Simulation summary

gaseous Ga(MeCp), name: (methylcyclopentadienyl)gallium
functional: binary-encounter-Bethe (BEB) theory on Hartree-Fock orbitals with an ωB97M-V threshold
remark: not checked against measurements
rate coefficient for ionization by electron impact (Maxwell–Boltzmann distribution, k_BT_e = 2 eV): 1e-15 m³/s
rate coefficient for ionization by electron impact (Maxwell–Boltzmann distribution, k_BT_e = 3 eV): 5.9e-15 m³/s
rate coefficient for ionization by electron impact (Maxwell–Boltzmann distribution, k_BT_e = 5 eV): 3e-14 m³/s
rate coefficient for ionization by electron impact (Maxwell–Boltzmann distribution, k_BT_e = 10 eV): 1.3e-13 m³/s

cubic MgO (210) slab model (rock salt, Fm-3m, 19 cation layers, no substrate), no adsorbates
functional: r²SCAN on r²SCAN+rVV10 geometries
remark: not checked against measurements
surface energy (mean of both faces): 1.9 J m-2
energy relative to the bulk rock salt (Fm-3m) phase: 240.2 meV per cation
absolute electrostatic potential energy difference between the vacuum regions on either side of the slab: 0.00 eV

Al$_{3}$Ta in I4/mmm, point defect $\mathrm{V_{Ta}}$, D0_22 structure
functional: RPBE + dilute-defect thermodynamics
remark: not checked against measurements
effective E$_{f}$ of the defect in stoichiometric material at low T: 1.15 eV

polar orthorhombic (Pca21) Hf0.5Zr0.5O2 with Cd on 3.12% of the cation sites and compensating vacancies on 1.56% of the O sites, stress-free, one quasi-random Zr16Hf15CdO63 cell, uniform polarization reversal through the tetragonal structure
functional: r²SCAN+rVV10
remark: this method missed its lab check; real films switch at far lower fields
E$_{c}$ (intrinsic, max. path slope, forward): 11.2 MV/cm
homogeneous-switching coercive field from the path's steepest slope, backward: 10.0 MV/cm